Computed values

When hexagonal Y3Sc3RhPbSi (P-6) (-3.6% biaxial strain in (0001), no Poisson relaxation) is calculated with r2SCAN (remark: doubtful: the average over energy may be far from the value at the Fermi level itself, and can even change the other way), the density of states within about 0.2 eV of the Fermi level is 0.939 states/eV per atom.
We ran HSE06 on tetragonal Ta2Ge (I4/mmm) and found that its density of states within about 0.2 eV of the Fermi level is 0.294 states/eV per atom, its mean Fermi velocity is 7.447 10⁵ m/s, its shear modulus (Hill average) is 103.3 GPa, its Young's modulus (Hill average) is 264.8 GPa, its elastic constant C11 is 313.5 GPa and its elastic constant C12 is 151.4 GPa.